{"compound": "anatase TiO2", "system": "H at an interstitial site next to an Y substitutional on Ti, charge +1, spin 1/2, about Cs symmetry, nucleus: Ti with 6 O at 1.83 to 2.13 Å, 2.13 Å from the atom with the most spin", "method": "PBEsol on HSE06 geometries", "remark": "a lower, rearranged state exists", "⁴⁷Ti isotropic hyperfine coupling constant [MHz]": 2.33, "dipolar hyperfine constant T for ⁴⁷Ti (A∥ = a_iso + 2T) [MHz]": -0.09, "e²qQ/h of ⁴⁷Ti [MHz]": 26.3, "Voronoi atomic spin population ρ [electrons]": -0.018}
{"compound": "monoclinic HfO2", "system": "Li at an interstitial site next to a Ti substitutional on Hf, charge -1, spin 1, about C1 symmetry, nucleus: Ti with 7 O at 2.09 to 2.38 Å and 1 Li at 2.31 Å, part of the defect and with the most spin", "method": "r2SCAN on HSE06 geometries", "remark": "transition-metal guests' couplings missed their lab check; much of the isotropic part may be the PAW potential's error; the orbital term is left out, and may be large; in a test radical the isotropic part was over 25% off the all-electron value", "⁴⁷Ti isotropic hyperfine coupling constant [MHz]": 19.4}